Calculated properties

Zr4PbGe (#74) | rSCAN | density of electronic states g(E) within roughly 0.4 eV on either side of the Fermi level: 0.734 states/eV per atom
PtAg5 (#10) | WC | density of electronic states g(E) within roughly 0.4 eV on either side of the Fermi level: 0.284 states/eV per atom